When FeCo2Sn (P4/mmm) (+0.8% biaxial strain in the (001) plane) is calculated with DFT-PBEsol, the (001) out-of-plane strain is -1.156 %.
We ran DFT-r2SCAN on AgCuZnGeTe4 (I-4) (under biaxial strain of +1% in the (001) plane) and found that its (001) out-of-plane strain is -1.257 %.
When ZrHg2Sb (I-4m2) (under biaxial strain of -1.6% in the (001) plane) is calculated with DFT-r2SCAN, the (001) out-of-plane strain is 1.549 %.
When Fe3Al (I4/mmm) (under biaxial strain of -2% in the (001) plane) is calculated with DFT-PBEsol, the (001) out-of-plane strain is 4.295 %.
We ran DFT-r2SCAN on Fr2CuCl5 (P4/mmm) (+0.75% biaxial strain in the (001) plane) and found that its (001) out-of-plane strain is -0.389 %.
When Ca2Cu6P5 (I4/mmm) (under biaxial strain of -2.4% in the (001) plane) is calculated with DFT-r2SCAN, the (001) out-of-plane strain is 2.248 %.
We ran DFT-r2SCAN on Ti2Ru4Ni2Al3Si (I4mm) (under biaxial strain of -2% in the (001) plane) and found that its (001) out-of-plane strain is 1.322 %.
When Cr3Rh4 (I4/mmm) (under biaxial strain of -1.5% in the (001) plane) is calculated with DFT-r2SCAN, the (001) out-of-plane strain is 1.473 %.
When Pt9AuSn2 (P4/mmm) (+2% biaxial strain in the (001) plane) is calculated with DFT-r2SCAN, the (001) out-of-plane strain is -2.928 %.
When HfZr4N5 (I4/mmm) (under biaxial strain of +2.4% in the (001) plane) is calculated with DFT-r2SCAN, the (001) out-of-plane strain is -1.130 %.
When VCoGe2 (P4/nmm) (under biaxial strain of -0.5% in the (001) plane) is calculated with DFT-r2SCAN, the (001) out-of-plane strain is 0.391 %.
When YFeIrSi2 (I-4m2) (under biaxial strain of -1% in the (001) plane) is calculated with DFT-r2SCAN, the (001) out-of-plane strain is 0.759 %.
We ran DFT-HSE06 on KAlSe2 (I4/mcm) (under biaxial strain of +2.4% in the (001) plane) and found that its (001) out-of-plane strain is -0.380 %.
When MoRh8 (I4/mmm) (under biaxial strain of -2% in the (001) plane) is calculated with DFT-r2SCAN, the (001) out-of-plane strain is 1.925 %.
We ran DFT-HSE06 on Cu2CdO4 (I4_1/a) (under biaxial strain of +3% in the (001) plane) and found that its (001) out-of-plane strain is -2.399 %.
When Ta5Nb3 (P4/mmm) (under biaxial strain of +1.5% in the (001) plane) is calculated with DFT-r2SCAN, the (001) out-of-plane strain is -1.591 %.
We ran DFT-r2SCAN on La2Pt4InSi3 (P-4m2) (under biaxial strain of -1% in the (001) plane) and found that its (001) out-of-plane strain is 1.235 %.
We ran DFT-r2SCAN on Ba2IrO4 (I4/mmm) (under biaxial strain of -1% in the (001) plane) and found that its (001) out-of-plane strain is 0.629 %.
We ran DFT-r2SCAN on Hf2Sn (I4/mmm) (under biaxial strain of +1.5% in the (001) plane) and found that its (001) out-of-plane strain is -1.123 %.
When RuCuAl4 (P4/mmm) (under biaxial strain of +1.5% in the (001) plane) is calculated with DFT-r2SCAN, the (001) out-of-plane strain is -1.409 %.
When MnCu2Zn (P4/mmm) (under biaxial strain of -1.5% in the (001) plane) is calculated with DFT-PBEsol, the (001) out-of-plane strain is 2.298 %.
We ran DFT-r2SCAN on γ''-NbNi3 (I4/mmm) (under biaxial strain of +1.5% in the (001) plane) and found that its (001) out-of-plane strain is -1.615 %.
When NaAlSi (P4/nmm) (under biaxial strain of -1% in the (001) plane) is calculated with DFT-PBEsol, the (001) out-of-plane strain is 0.571 %.
When Ta2Nb5 (I4/mmm) (under biaxial strain of +2% in the (001) plane) is calculated with DFT-r2SCAN, the (001) out-of-plane strain is -2.110 %.
When Mn8Ge (I4/mmm) (under biaxial strain of +1.6% in the (001) plane) is calculated with DFT-r2SCAN, the (001) out-of-plane strain is -2.227 %.
When LaCrCl2F4 (I4/mmm) (-1% biaxial strain in the (001) plane) is calculated with DFT-PBEsol, the (001) out-of-plane strain is 0.181 %.
We ran DFT-r2SCAN on Rb2Cu2TiS4 (P4_2/mcm) (under biaxial strain of +0.5% in the (001) plane) and found that its (001) out-of-plane strain is -0.388 %.
We ran DFT-r2SCAN on NaZnSb (P4/nmm) (+3% biaxial strain in the (001) plane) and found that its (001) out-of-plane strain is -2.013 %.
When Co2Sn3 (P-4c2) (under biaxial strain of -2% in the (001) plane) is calculated with DFT-PBEsol, the (001) out-of-plane strain is 2.042 %.
We ran DFT-r2SCAN on ThSi2-type YSi2 (I4_1/amd) (under biaxial strain of +1.2% in the (001) plane) and found that its (001) out-of-plane strain is -1.809 %.
We ran DFT-r2SCAN on Nb3MoRu2 (P4/mmm) (+2% biaxial strain in the (001) plane) and found that its (001) out-of-plane strain is -1.537 %.
We ran DFT-HSE06 on MgZnHg2Te4 (I-42m) (under biaxial strain of +3% in the (001) plane) and found that its (001) out-of-plane strain is -3.954 %.